First-principles data

1. MnS2 (manganese disulfide) (Pa-3): r2SCAN meta-GGA (remark: doubtful: it includes the strain energy of another functional's geometry) formation energy -0.5 eV/atom [experimental value: MnS2 (hauerite, Pa-3): formation enthalpy = -0.7732 eV/atom (298 K)]
2. ordered Hf0.5Zr0.5N (P4/mmm), -1% strain applied along the [110] axis: BLYP volume 12 A^3/atom